vdW-DF2 predicts that MgZrO3 in P4mm has a mean electron effective mass of 0.45 electron masses.
DFT (PBEsol) predicts that VWCr4 in Pmma has a formation energy of 0.06 eV per atom.